DFT results

Calculations on a top Zn atom (originally bonded to 5 F) carrying 1 DME (DME = 1,2-dimethoxyethane) on (110) surface of ZnF2 (1.65 nm² supercell) with r²SCAN+rVV10 yield a net Bader charge on the Zn atom of 1.52 e, an overall QTAIM (Bader) charge of the ligands of 0.15 e, a displacement of the Zn atom away from the surface of 0.18 Å, a smallest bond length linking the zinc atom to the surface of 2.01 Å and a residual coordination number of the Zn atom to the surface of 5.

Calculations on a Zn atom occupying an Al lattice site (Zn_Al) in ordered In0.25Al0.75P (P-43m, no. 215) (ordered alloy) with DFT (r2SCAN) yield a zinc Bader net charge at a total defect charge of +1 of 0.66 e, a zinc Bader net charge at a total defect charge of 0 of 0.67 e and a zinc Bader net charge at a total defect charge of -1 of 0.68 e.

With DFT (r2SCAN), we obtain for a Zn atom occupying an In lattice site (Zn_In) in ordered In0.25Al0.75As (P-43m, no. 215) (ordered alloy) a zinc Bader net charge at a total defect charge of -1 of 0.59 e.

With r²SCAN+rVV10, we obtain for interstitial Zn (Zn_i) in alpha-dibismuth triselenide a zinc Bader net charge at a total defect charge of +2 of 0.82 e.